Simulation summary

We ran r2SCAN+rVV10 on the band of the umbrella of CH3 bonded to C (mixed with the wag of CH2 bonded to C and O; 2 modes per cell) at the reacting site after the step O-H* + SiMe3(OEt) → O-SiMe2(OEt)* + CH4 on amorphous SiO2 with 4.1 OH per nm² (1.5 nm² cell) (remark: not checked against measurements; one small patch, and a learned potential made the glass; the product may have lower forms) and found that its IR intensity per cell with the field normal to the surface is 1.5 km/mol.